Computed values

At the r2SCAN level, SrMg2Cu9 [P63/mmc] shows a rigidity modulus of 43 GPa and an E-modulus of 112 GPa.
According to r2SCAN+rVV10, HgSn(BO3)2 [R-3] has a rigidity modulus of 43 GPa and an E-modulus of 118 GPa.